Calculated properties

| compound | theory | remark | result |
|---|---|---|---|
| reaction MoHCp(CO)3* → MoCp(CO)3* + H* on Mo(110) | r2SCAN+rVV10//rev-vdW-DF2 | the same calculation in rev-vdW-DF2 missed its lab check; it probably has a faster way to split | reaction barrier measured from the adsorbed reactant 0.01 eV; E_a,app (from the gas-phase reactant) -5.97 eV |
| loss of H from the side group of cyclo[C(C(CH)(CH2))CCHC(CH2)CHCH]* to the surface, giving cyclo[C(C(C)(CH2))CCHC(CH2)CHCH]* + H*, on Ru(10-15) | RPBE//rev-vdW-DF2 | - | reaction barrier measured from the adsorbed reactant 0.98 eV |